Within DFT-r2SCAN, an As dangling bond (backed by one As, one Ga and one In) with added F near the interface of Al2O3 on As-terminated In0.5Ga0.5As(001) (interface 1 (Al2O3 on the upper As-terminated In0.5Ga0.5As(001) face), 0.9 Å into the In0.5Ga0.5As) (remark: one site in one model; shallow levels aren't counted; a lower structure may be missing; the passivant doesn't stay bonded at the defect; the defect moves or rebonds away from this site) is found to have a charge state with minimum formation energy at the In0.5Ga0.5As VBM of -1 e and a stable defect charge state at EF = EC of In0.5Ga0.5As of -2 e.